When a surface O atom (bonded to Si, and to Mo of the adsorbate; 0.1 Å above the adsorbate-free surface's top heavy atom) beside the adsorbed product of the step O-MoOCl3* + H2S → O-MoOCl2(SH)* + HCl (earlier: MoOCl4 binds at O-H and loses Cl as HCl) on α-cristobalite SiO2(101) slab with single (Q3) silanols at a coverage of 4.9 nm⁻² (surface coverage 0.61 nm⁻²) is calculated with r²SCAN ΔSCF on r²SCAN+rVV10 geometries (remark: its lab check passed, but had no case like this; the product may have lower forms), the initial-state component of the O 1s binding energy shift with respect to the substrate line is 1.36 eV.
When an O atom (in HO2; bonded to H and O, and to Hf of the surface) of reacted H2O2 (split into HO2 (on Hf) and H (on O)) on bare monoclinic HfO2(-111) (coverage 0.76 per nm²) is calculated with r²SCAN ΔSCF on r²SCAN+rVV10 geometries (remark: not checked against measurements; other products may be lower), the initial-state part of the O 1s shift (relative to O bonded to H and O in gaseous H2O2) is 0.83 eV.